## AlBNP in R3m, rhombohedral
DFT (PBEsol) results
crystal density: 3.003 g cm⁻³
mean NN distance: 1.765 Å
unit-cell edge length a: 3.159 Å
lattice parameter c: 15.89 Å
average P-site bond length (3 nearest neighbors): 1.968 Å

## ScIn₂YN₄ in P3m1, trigonal
DFT (PBEsol) results
crystal density: 5.609 g cm⁻³
mean NN distance: 2.140 Å
unit-cell edge length a: 3.645 Å
lattice parameter c: 10.79 Å
average Y-site bond length (4 nearest neighbors): 2.219 Å

## YAlPAs in Pmm2, orthorhombic
DFT (PBEsol) results
crystal density: 3.505 g cm⁻³
mean NN distance: 2.501 Å
unit-cell edge length a: 4.075 Å
lattice parameter b: 4.155 Å
lattice parameter c: 6.206 Å
average Y-site bond length (4 nearest neighbors): 2.715 Å

## InB₂P₂As in I4̄m2, tetragonal
DFT (PBEsol) results
crystal density: 4.688 g cm⁻³
mean NN distance: 2.115 Å
unit-cell edge length a: 3.489 Å
lattice parameter c: 15.91 Å
average B-site bond length (4 nearest neighbors): 2.069 Å

## Ba₂BiTaO₆ in I4/m, tetragonal
DFT (LDA) results
crystal density: 8.257 g cm⁻³
mean NN distance: 2.168 Å
unit-cell edge length a: 5.961 Å
lattice parameter c: 8.610 Å
average Ba-site bond length (4 nearest neighbors): 2.735 Å

## PbSi4Ge5 in Imm2
DFT (PBEsol) results
crystal density: 4.931 g cm⁻³
mean NN distance: 2.432 Å
unit-cell edge length a: 4.003 Å
lattice parameter b: 4.020 Å
lattice parameter c: 28.57 Å
average Pb-site bond length (4 nearest neighbors): 2.627 Å

## BaZn₂CTe in P3m1, trigonal
DFT (PBE) results
crystal density: 5.943 g cm⁻³
mean NN distance: 2.430 Å
unit-cell edge length a: 4.113 Å
lattice parameter c: 7.775 Å
mean first-shell distance at the Zn site: 2.330 Å

## ZrTiSe4 in P-4m2
DFT (PBEsol) results
crystal density: 5.746 g cm⁻³
mean NN distance: 2.612 Å
unit-cell edge length a: 4.497 Å
lattice parameter c: 6.502 Å
average Ti-site bond length (4 nearest neighbors): 2.582 Å